Ge4(CO3)Cl6·H2O (space group P21/m), (001) surface
functional: HSE06, as a correction to r2SCAN+rVV10
HSE06 depth of the valence band maximum below the vacuum level: 7.09 eV

Ag2MgSnTe4 (space group I-42m)
functional: hybrid DFT (HSE06)
calculated Eg (direct): 0.84 eV

In2SnTe (space group I-42d), substitutional platinum on the indium site (Pt_{In})
functional: r2SCAN+rVV10, against HSE06's band edges
acceptor level above the VBM: 0.25 eV
ionization energy of the deepest defect level, measured from the nearer band edge: 0.09 eV

Er5Si3 (space group P63/mcm), (10-12) surface plane
functional: DFT (r2SCAN)
surface energy per unit area: 1.3 J/m2

Er2SnTe (space group I41/amd)
functional: hybrid DFT (HSE06)
remark: 4f levels left out
calculated bandgap energy: 0.0 eV

6H-perovskite Ba3ZnIr2O9
functional: DFT (r2SCAN)
formation energy per atom: -1.9 eV per atom

Ca4P2O (space group I4/mmm)
functional: DFT (r2SCAN)
formation energy per atom: -1.9 eV per atom

Tl2PbS2 (space group R-3m)
functional: r2SCAN+rVV10
cell volume per atom: 28 A^3/atom

Ca2LaAg3 (space group Cmmm)
functional: DFT (r2SCAN)
cell volume per atom: 26 A^3/atom

BaPr2PdO5 (space group P4/mbm)
functional: G₀W₀@r2SCAN
remark: 4f levels left out
smallest direct energy gap from single-shot GW with r²SCAN orbitals and eigenvalues: 4.24 eV
energy of the minimum direct gap above Eg in r²SCAN-based G₀W₀: 0.02 eV

YRuSi2 (space group P21/m)
functional: DFT (r2SCAN)
mean E_vac for a set of vacancies: 2.20 eV

Li6Ba2Mg (space group C2/m), (11-1) surface
functional: r2SCAN+rVV10
surface energy per unit area: 0.5 J/m2

gamma-Sr2GeSe4
functional: DD-r2SCANH with spin-orbit coupling
excess of the smallest direct bandgap over the fundamental bandgap at the DD-r2SCANH level: 0.06 eV

Ni2PtSi4 (space group R-3m), (10-11) surface plane
functional: the study of adsorption in HSE06+D4 (starting from r2SCAN's structures)
hydrogen adsorption energy E_ads at the HSE06-D4 level: -0.72 eV
energy of adsorption of CH3 from the D4-corrected HSE06 hybrid functional: -0.59 eV
difference in adsorption energies (H minus CH3) at the HSE06-D4 level: -0.13 eV

Cu2MoBr6 (space group C2/m), (11-2) surface plane
functional: r2SCAN+rVV10
remark: perhaps lowered by a distortion
surface energy per unit area: 0.2 J/m2

NaRh4As3 (space group P4/mmm), (102) surface plane
functional: the study of adsorption in HSE06+D4 (starting from r2SCAN's structures)
hydrogen adsorption energy E_ads at the HSE06-D4 level: -0.239 eV